crystal; space group; case; theory; remark; result
Pb7S2Se3Te2; P-1; O incorporated on the Se sublattice (site 1 of 2), 1-in-6 replacement; r²SCAN; doubtful: the result may have an error that comes from the set-up or the analysis; mean dopant-site bond length (CN = 6) 2.999 angstrom
tetragonal zircon BiVO4; I41/amd; (100) surface, 11.0 Å film; r²SCAN+D3(BJ)-ATM; -; EA 4.88 eV
VCrGe2O8; Imm2; -; optB88-vdW+U; -; magnetic moment per atom 0.25 μB/atom
In5GaAs6; P3m1; -; r²SCAN; -; "unit-cell edge length a 4.259 angstrom; unit-cell edge length c 21.06 angstrom"
MgHg2Te3; Cc; (010) surface, 6.9 Å film; HSE06; -; E_vac − E_VBM 5.49 eV
In3AsSb2; P-4m2; Mg incorporated on the In sublattice (site 3 of 4), 1-in-12 replacement; PET-OMat-S (machine-learned potential); -; substitution energy -0.02 eV
hexagonal InGaO3; -; Co incorporated on the Ga sublattice, 1-in-8 replacement; r²SCAN+rVV10; -; substitution energy 3.07 eV
Co3B; Pnma; (100) surface, 7.6 Å film; HSE06; -; "average DOS within approximately ±0.2 eV of the Fermi level 0.200 states/eV per atom; spin polarisation near the Fermi level 7.81 %; maximum atom-resolved spin moment 2.138 μB"